First-principles data

tetragonal O8SiSnTiZr (I-4m2, tetragonal); RPBE (remark: doubtful: it includes the strain energy of another functional's geometry); energy of mixing from Zr2SnSiO8 and Ti2SnSiO8 in the I-4m2 structure 32.40 meV/atom